Simulation summary

According to r²SCAN on HSE06 geometries, aluminum-site silicon neighboring aluminum-site silicon in corundum (Al2O3) (charge -1, spin 1/2, about C3 symmetry, nucleus: Si with 3 O at 1.79 Å and 1 Si at 2.15 Å, part of the defect and with the most spin) (remark: this charge is never the stable one) has an integrated spin magnetization in the atom's Voronoi volume of 0.513 electrons.
At the DFT (r2SCAN) level, an O atom (bonded to 3 Ga; to 2 Ga without the defect; 3.25 Å from the defect) at interstitial H (charge +1; as a hydroxyl; nearest metals Ga at 2.4 Å, Zn at 2.5 Å, Ga at 3.0 Å, Ga at 3.1 Å and Ga at 3.2 Å) in Ga-Zn-O in the amorphous phase (Ga:Zn at. ratio 5:1) (remark: such values missed their lab check; a learned potential made the glass) shows a C_Q(¹⁷O) of 4.88 MHz and an EFG asymmetry parameter η of 0.29.
According to DFT (r2SCAN), an O atom (bonded to 3 In at 2.07 to 2.13 Å) in a-In–Ga–Zn–O with cation ratio In:Ga:Zn = 4:1:1 (defect-free, quenched sample 6) (remark: such values missed their lab check; a learned potential made the glass) has a C_Q(¹⁷O) of 4.94 MHz and an EFG asymmetry parameter η of 0.43.
At the DD-PBE0 on HSE06 geometries level, gallium-site beryllium neighboring gallium-site boron in wurtzite GaN (charge 0, spin 1/2, about Cs symmetry, nucleus: Ga with 4 N at 1.94 to 2.00 Å, 2.81 Å from the atom with the most spin) (remark: the isotropic part lacks core polarization) shows a gallium-69 contact hyperfine constant of -3.06 MHz and an axial hyperfine coupling constant b of ⁶⁹Ga (with A∥ = a + 2b) of 0.38 MHz.
At the rev-vdW-DF2 level, Al-terminated θ-CuAl2(001) precovered with 15.7 Al per nm², with AlI adsorbed (1.46 nm² cell) (remark: the surface itself rearranges) shows a Bader net charge Q_ads of -0.14 e, a change in work function due to adsorption of 0.32 eV and a highest adsorbate normal-mode frequency (harmonic approximation) of 304 cm^-1.
According to DFT (LDA), a bilayer of GaSe-type Ga2SeTe (Se-Ga-Ga-Te from the bottom) on ZrSe2 sliding from AbC AccA to AbC BaaB stacking (sites lettered from the bottom, anions in capitals, strained to a common lattice) (remark: not checked against measurements; rough, as the gap is nearly or fully closed; the LDA lacks long-range dispersion) has an interlayer binding energy (in AbC AccA stacking) of 11.50 meV/Å².
According to optB86b-vdW on r²SCAN geometries, Zn on Ni's site in NiSi2 (Fm-3m) (rich limits set by the pure elements or spontaneous vacancies, ignoring other compounds) (remark: not checked against measurements) has a heat of solution of bulk zinc at the Ni-rich limit of 2.96 eV and a heat of solution of bulk zinc at the Si-rich limit of 1.98 eV.
According to PBEsol ΔSCF on r²SCAN+rVV10 geometries, a surface Ga atom (bonded to 4 O; level with the adsorbate-free surface's top heavy atom; one of 2 alike) beside intact adsorbed HCOOH on clean β-Ga2O3(010) surface (coverage 0.73 per nm²) (remark: its lab check passed, but had no case like this; the surface is metastable, as it has a lower form; its calibration, in a metal, may not carry over; at best metastable, as a reacted form is lower; a bond of the surface opens) has a Ga 2p3/2 binding energy (referenced to the vacuum level of the adsorbate-free surface, calibrated to one measured line) of 1123.00 eV.
At the rev-vdW-DF2 with HSE06 band edges level, tin-site scandium in inverse spinel Zn2SnO4 (P4122) (with the pure elements as reservoirs) (remark: not checked against measurements) shows a formation energy (EF = Eg/2) of -3.23 eV and a most stable charge state with the Fermi level at midgap of -1 e.
At the ωB97X-D3(BJ) level, the gas-phase ligand exchange Ir(Me-amd)(CO)2 + AlH3 → IrH(CO)2 + AlH2(Me-amd) (Me-amd: N,N'-dimethylacetamidinate) shows a reaction entropy change ΔS at 298 K and a pressure of 1 bar of 29.6 J/(mol K) and a zero-point energy correction to the reaction enthalpy of 6.2 kJ/mol.
According to HSE06 on r²SCAN+rVV10 geometries, an antiparallel bilayer of GeI2 in AbC AcB stacking (sites lettered from the bottom, anions in capitals) (remark: not checked against measurements) has a difference in mean electrostatic potential at the atomic sites (upper layer minus lower) of 5.9 mV.
According to r²SCAN with HSE06 band edges, niobium-site vanadium in ferroelectric LiNbO3 (remark: a further charge may be stable; this method missed its lab check) has a minimum stable charge state of -3 e.
According to transition-state theory with Eckart tunneling on ωB97M-V//ωB97X-D3(BJ), Ga(CH3)(OH)2 + H2O → Ga(OH)3 + CH4 (gas-phase protonolysis) (remark: this method missed its lab check on rates) has a log₁₀ of the second-order rate constant (cm³ molecule⁻¹ s⁻¹) in the infinite-pressure limit at 100 °C of -23.4, a log₁₀ of the second-order rate constant (cm³ molecule⁻¹ s⁻¹) in the infinite-pressure limit at 200 °C of -21.4, a log₁₀ of the second-order rate constant (cm³ molecule⁻¹ s⁻¹) in the infinite-pressure limit at 300 °C of -20.0 and a log₁₀ of the second-order rate constant (cm³ molecule⁻¹ s⁻¹) in the infinite-pressure limit at 400 °C of -19.0.
At the binary-encounter-Bethe (BEB) theory on G0W0 levels//ωB97X-D3(BJ) level, gaseous RuF3(OH) (name: trifluoro(hydroxo)ruthenium) (remark: not checked against measurements; a ground state's spin is unsure) shows a maximum total electron-impact ionization cross section of 10.3 Å² and an incident electron energy at maximum ionization cross section of 106 eV.
At the ωB97M-V/C-PCM//B3LYP-D4 level, the aqueous cleavage of the Si-H bond of SiH2(GeH3)-H (a cluster model of SiGe) by NH2O⁻ (3 further explicit waters, etchant at 1 mol/L, associative path) (remark: this method missed its lab check) shows a Gibbs energy of activation at 25 °C taken as the largest increase from the reactants or any preceding minimum of 71.3 kJ/mol and a per-bond log10 TST rate (rate in s⁻¹) for 1 M etchant at T = 25 °C of 0.3.
At the DFT (r2SCAN) level, hydrogen at an interstitial site neighboring zirconium-site tantalum in monoclinic ZrO2 (P21/c) (charge -1, C1 symmetry, atom: the defect's H, with 1 Ta, 3 O and 1 Zr as neighbours) shows a largest wavenumber from the one-atom partial Hessian (rest of the lattice frozen) of 1723 cm^-1, a second-highest vibrational wavenumber from the single-atom partial Hessian (all other atoms frozen) of 1241 cm^-1 and a lowest principal Einstein frequency of the atom with the rest of the lattice held fixed of 935 cm^-1.